Computed values

compound	symmetry	case	method	remark	result
Cu₂NiSiO₄	P2/m	ε = +1.6% along [001], all other strain components zero	PBE0	-	frequency of the lowest Γ-point optical mode (negative values denote imaginary frequencies) 109.0 cm^-1
Hg₂STe	P-4m2	+2% (001) biaxial strain	DFT (PBEsol)	-	frequency of the lowest Γ-point optical mode (negative values denote imaginary frequencies) 20.08 cm^-1
BaS₂O₆	R3	-	SCAN+rVV10	-	hole effective mass (harmonic mean over directions) 1.781 m0
Ga₂S₂BrI	Pmm2	-	PET-OMat-S+D3(BJ) (machine-learned potential)	without LO-TO splitting	highest phonon wavenumber at q = 0 (without LO–TO splitting) 338 cm^-1